Computed values

formula & space group & system & theory & remark & result \\
\hline
GaN$_6$Sc$_3$Y$_2$ & C2/m & neutral Sc vacancy (site 1 of 2), supercell size: 36 atoms & DFT (LDA) & doubtful & total magnetic moment per cell 0.428 μ_B; maximum local spin moment 0.061 μ_B \\
BaO$_9$Si$_4$ & P-6c2 & Sb-for-Si substitution (6-fold site), sublattice concentration 1/8 & PBEsol+D3(BJ) & - & total magnetic moment per cell 0.985 μ_B; maximum local spin moment 0.274 μ_B \\
Ge7Si7C2 & Cm & neutral H interstitial, 32-atom cell & optB88-vdW & doubtful: the moment doesn't fit the electron count, so bands are partly filled on this k-mesh & total magnetic moment per cell 0.505 μ_B; maximum local spin moment 0.150 μ_B \\
Rh$_2$Yb & Fd-3m & Ir-for-Rh substitution, sublattice concentration 1/16 & DFT (LDA) & doubtful; 4f moments left out & total magnetic moment per cell 0.002 μ_B \\
ClGdH$_2$O$_2$ & P2$_1$/m & neutral Cl vacancy, supercell size: 24 atoms & DFT (r2SCAN) & doubtful: the cell isn't fully relaxed & total magnetic moment per cell 29 μ_B; maximum local spin moment 7.007 μ_B \\
wurtzite AlN & P63mc & Au substituting for Al, 1 in 36 & r2SCAN+rVV10 & - & total magnetic moment per cell 2 μ_B; maximum local spin moment 0.495 μ_B \\
CuSbTe & Pnma & Mn-for-Cu substitution, sublattice concentration 1/8 & r2SCAN+rVV10 & doubtful: the moment doesn't fit the electron count, so bands are partly filled on this k-mesh & total magnetic moment per cell 4.556 μ_B; maximum local spin moment 4.318 μ_B \\
Cd2SnGeP4 & I-4 & Bi substituting for Sn, 1 in 4 & hybrid DFT (HSE06) & doubtful & total magnetic moment per cell 0.500 μ_B; maximum local spin moment 0.053 μ_B \\